Compound; Symmetry; Case; experimental value; Theory; Remark; Result
PtIn; R-3m; -; -; MS-B86bl; -; density of states within about 0.4 eV of the Fermi level 0.359 states/eV per atom
Cu5SnSb; P4/mmm; -; -; PBEsol; -; volume 15.3 Å³ per atom
InGa4P5; I-4m2; -; -; r2SCAN; -; volume 21.3 Å³ per atom
BeMg3S4; P-43m; -; -; PBEsol; doubtful; hole mass (harmonic mean over directions) 0.707 m_e
rhombohedral graphite (C); R-3m; +1% uniaxial strain along [11-20]; -; LDA; -; lowest optical phonon at the zone centre (negative if imaginary) 881.6 cm⁻¹
Ga2S3 (gallium(III) sulfide); Imm2; -; Ga2S3 (Cc): band gap 3.2 eV; B3PW91; -; calculated smallest direct gap 3.060 eV
NaLiZnSeS; Cm; -; -; HSE06; -; volume 19.8 Å³ per atom
Ru3CuAl2; P4/mmm; -; -; HSEsol+SOC; -; density of states within about 0.2 eV of the Fermi level 0.779 states/eV per atom
TaWMo2; Cmmm; -; -; PET-OMat-S (machine-learned potential); -; volume 16.4 Å³ per atom
CdAc2O4; I4/mmm; -; -; HSE06; -; volume 16.7 Å³ per atom
AuBiOTe; Cmme; at 1.5 GPa; -; r2SCAN; without LO-TO splitting; highest zone-center phonon 375 cm⁻¹
NbP2; C2/m; -; -; PBEsol; -; "shear modulus (Hill average) 110.3 GPa; Young's modulus (Hill average) 271.1 GPa; Poisson's ratio (Hill average) 0.229; longitudinal speed of sound in a polycrystal 7.557 km/s; transverse speed of sound in a polycrystal 4.481 km/s; elastic Debye temperature 591.3 K"
PdP2O6; Pmna; +3% uniaxial strain along [100]; -; HSE06; -; "longest distance from O to its first shell of neighbours 1.592 Å; mean transverse strain -1.600 %"
Ba2In2O5 (barium indate); C2/m; -; -; PBEsol; -; formation energy -2.07 eV per atom
Cs2SrSnTe4; I-42m; -; -; r2SCAN; -; formation energy -1.14 eV per atom
TaTiMn4; F-43m; -; -; WC; -; magnetic moment 0.21 μB per atom